Calculated properties

Compound, Case, Method, Remark, Result
amorphous Al2O3 with 7.2 OH/nm², "bis(tert-butylimido)bis(dimethylamido)molybdenum adsorbed on a full inhibitor layer of (dimethylamino)trimethylsilane (bound by SiMe3(NMe2) + H* → SiC3H9* + C2H7N; 2.7 per nm²), surface cell area 1.11 nm²", transition-state theory on HSE06-D3(BJ)//r2SCAN+rVV10, not checked against measurements; crowded by its periodic images; one patch of a glass that a learned potential made; the slab has a lower form; with estimated vibrations, Arrhenius activation energy of molecular desorption (250 °C) 0.89 eV; log10 of the rate constant of molecular desorption in s⁻¹ (150 °C) 9.1; log10 of the rate constant of molecular desorption in s⁻¹ (250 °C) 11.1; log10 of the rate constant of molecular desorption in s⁻¹ (350 °C) 12.5
bare W(110), "bis(cyclopentadienyl)dimethylhafnium adsorbed on a full inhibitor layer of bis(dimethylamino)dimethylsilane (bound by SiMe2(NMe2)2 → SiC4H12N* + C2H6N*; 1.3 per nm²), 1.48 nm² cell", transition-state theory on rev-vdW-DF2//r2SCAN+rVV10, not checked against measurements; with estimated vibrations, Arrhenius activation energy of molecular desorption (250 °C) 0.52 eV; log10 of the rate constant of molecular desorption in s⁻¹ (150 °C) 11.6; log10 of the rate constant of molecular desorption in s⁻¹ (250 °C) 12.8
clean ruthenium (0001) surface, "butyl(dimethylamino)dimethylsilane adsorbed, surface cell area 1.01 nm²", transition-state theory on optB88-vdW//r2SCAN+rVV10, not checked against measurements; crowded by its periodic images, Arrhenius activation energy of molecular desorption (250 °C) 1.52 eV; log10 of the rate constant of molecular desorption in s⁻¹ (150 °C) 2.1; log10 of the rate constant of molecular desorption in s⁻¹ (250 °C) 5.6; log10 of the rate constant of molecular desorption in s⁻¹ (350 °C) 7.9; log10 of the rate constant of molecular desorption in s⁻¹ (450 °C) 9.6
amorphous SiO2 with 4.1 OH/nm², "tetrakis(dimethylamido)hafnium adsorbed on a full inhibitor layer of dichlorodimethylsilane (bound by SiMe2Cl2 + H* → SiC2H6Cl* + HCl; 2.8 per nm²), less one molecule per cell,, surface cell area 1.45 nm²", transition-state theory on r2SCAN+rVV10, not checked against measurements; one patch of a glass that a learned potential made; the slab has a lower form; with estimated vibrations, Arrhenius activation energy of molecular desorption (250 °C) 0.70 eV; log10 of the prefactor of molecular desorption in s⁻¹ (250 °C) 19.1; log10 of the rate constant of molecular desorption in s⁻¹ (150 °C) 10.7; log10 of the rate constant of molecular desorption in s⁻¹ (250 °C) 12.4
clean copper (111) surface, "tetraisopropoxohafnium adsorbed, surface cell area 1.48 nm²", transition-state theory on r2SCAN+rVV10, -, Arrhenius activation energy of molecular desorption (250 °C) 1.96 eV; log10 of the prefactor of molecular desorption in s⁻¹ (250 °C) 19.8; log10 of the rate constant of molecular desorption in s⁻¹ (150 °C) -3.6; log10 of the rate constant of molecular desorption in s⁻¹ (250 °C) 0.9; log10 of the rate constant of molecular desorption in s⁻¹ (350 °C) 3.9; log10 of the rate constant of molecular desorption in s⁻¹ (450 °C) 6.1
clean molybdenum (110) surface, "MoO2Cl2 adsorbed on a full inhibitor layer of trimethylamine (bound by NMe3 → C3H8N* + ½ H2; 3.3 per nm²), surface cell area 1.54 nm²", transition-state theory on rev-vdW-DF2//r2SCAN+rVV10, not checked against measurements; with estimated vibrations, Arrhenius activation energy of molecular desorption (400 °C) 4.14 eV; log10 of the rate constant of molecular desorption in s⁻¹ (250 °C) -21.8; log10 of the rate constant of molecular desorption in s⁻¹ (400 °C) -12.9; log10 of the rate constant of molecular desorption in s⁻¹ (550 °C) -7.2
non-crystalline Si3N4 with 4.3 surface NH2 and 4.3 surface NH per square nanometer, "bis(ethylcyclopentadienyl)ruthenium adsorbed on a full inhibitor layer of acetylacetone (enol) (bound by Hacac + NH2* → C5H7O2* + NH3; 3.4 per nm²), less one molecule per cell,, surface cell area 1.16 nm²", transition-state theory on HSE06-D3(BJ)//r2SCAN+rVV10, not checked against measurements; one patch of a glass that a learned potential made; the slab has a lower form; with estimated vibrations, Arrhenius activation energy of molecular desorption (250 °C) 0.74 eV; log10 of the rate constant of molecular desorption in s⁻¹ (150 °C) 9.5; log10 of the rate constant of molecular desorption in s⁻¹ (250 °C) 11.2; log10 of the rate constant of molecular desorption in s⁻¹ (350 °C) 12.3
amorphous HfO2 with 6.7 OH/nm², "HfI4 adsorbed on a full inhibitor layer of butylphosphonic acid (bound by BuPO3H2 + OH* → PC4H10O3* + H2O; 3.3 per nm²), surface cell area 1.19 nm²", transition-state theory on HSE06-D3(BJ)//r2SCAN+rVV10, not checked against measurements; one patch of a glass that a learned potential made; with estimated vibrations, Arrhenius activation energy of molecular desorption (250 °C) 0.73 eV; log10 of the rate constant of molecular desorption in s⁻¹ (150 °C) 9.0; log10 of the rate constant of molecular desorption in s⁻¹ (250 °C) 10.7; log10 of the rate constant of molecular desorption in s⁻¹ (350 °C) 11.8
clean (100) surface of TiN, "MoCl5 adsorbed on a full inhibitor layer of butylamine (bound by BuNH2 → C4H10N* + ½ H2; 5.6 per nm²), surface cell area 1.78 nm²", transition-state theory on rev-vdW-DF2//r2SCAN+rVV10, "not checked against measurements; the adsorbed precursor is ionized, so this holds only at about one per cell; with estimated vibrations", Arrhenius activation energy of molecular desorption (400 °C) 1.08 eV; log10 of the rate constant of molecular desorption in s⁻¹ (250 °C) 6.4; log10 of the rate constant of molecular desorption in s⁻¹ (400 °C) 8.8; log10 of the rate constant of molecular desorption in s⁻¹ (550 °C) 10.2
bare C54-TiSi2(001), "MoO2Cl2 adsorbed on a full inhibitor layer of (dimethylamino)trimethylsilane (bound by SiMe3(NMe2) → SiC3H9* + C2H6N*; 1.3 per nm²), 1.57 nm² cell", transition-state theory on optB88-vdW//r2SCAN+rVV10, not checked against measurements; the slab has a lower form; with estimated vibrations, Arrhenius activation energy of molecular desorption (400 °C) 4.52 eV; log10 of the rate constant of molecular desorption in s⁻¹ (250 °C) -24.3; log10 of the rate constant of molecular desorption in s⁻¹ (400 °C) -14.6; log10 of the rate constant of molecular desorption in s⁻¹ (550 °C) -8.4